Task: estimate the HISS result for an O vacancy with added N near the interface of amorphous Hf0.5Zr0.5O2 on amorphous SiO2 (1.2 Å into the amorphous Hf0.5Zr0.5O2 from interface 1) (remark: one site in one model; the defect moves or rebonds away from this site; includes a wider rearrangement of the stack; an unsure charge correction; the same calculation in HSE06 missed its lab check).
Answer: (+4/-1) charge transition level above the VBM of amorphous Hf0.5Zr0.5O2 2.83 eV